With DD-PBE0 on HSE06 geometries, we obtain for interstitial oxygen complexed with interstitial oxygen in monoclinic zirconium dioxide (charge +1, spin 1/2, about C1 symmetry, nucleus: Zr with 8 O at 2.10 to 2.28 Å, 2.22 Å from the atom with the most spin) (remark: the sign means little, as η is near 1) a quadrupole coupling eQVzz/h of ⁹¹Zr of -31.3 MHz.
Calculations on a nitrogen atom occupying an oxygen lattice site complexed with a missing oxygen atom in HZO (No. 7) (polar orthorhombic phase, Hf and Zr in alternate (001) planes, charge 0, spin 1/2, on the O site with 1 Hf and 2 Zr at a mean 2.11 Å and the O site with 2 Hf and 2 Zr at a mean 2.19 Å, about C1 symmetry, nucleus: Zr with 6 O at 2.10 to 2.22 Å, with the most spin) with DD-PBE0 on HSE06 geometries yield a quadrupole coupling eQVzz/h of ⁹¹Zr of -53.1 MHz and a net spin on the atom (in its Voronoi cell) of 0.308 electrons.